DFT results

B2 on the Al-terminated (001) surface of θ-phase CuAl2; rev-vdW-DF2; shortest bond from adsorbate B to surface Al 2.11 Å; B-B bond length within the adsorbate 1.54 Å
BO on Al/Sc-terminated Al3Sc(111); rev-vdW-DF2; shortest bond from adsorbate B to surface Al 2.25 Å; shortest bond from adsorbate B to surface Sc 2.41 Å; shortest bond from adsorbate O to surface Sc 2.16 Å; B-O bond length within the adsorbate 1.27 Å